DFT results

Q: What does r2SCAN+rVV10 give for tricarbonyl(trimethylenemethane)ruthenium adsorbed on a full inhibitor layer of HCOOH (bound by HCOOH → CHO2* + ½ H2; 6.7 per nm²), less one molecule per cell, on pristine Cu(111) (1.48 nm² periodic slab model)?
A: The minimum H(molecule)–Cu(surface) distance is 2.80 Å, the z-position of the precursor Ru relative to the top heavy atom of the undisturbed layer is 2.8 Å and the adsorbate net charge from Bader analysis is 0.00 e.